Simulation summary

With r2SCAN, we obtain for InGa4AsBi4 (R3m) (at the lattice parameters of InGa4AsSb4) a mean distance to the closest neighbouring atom of 2.615 angstrom and an avg. NN distance at the Bi site (4 neighbors) of 2.693 angstrom.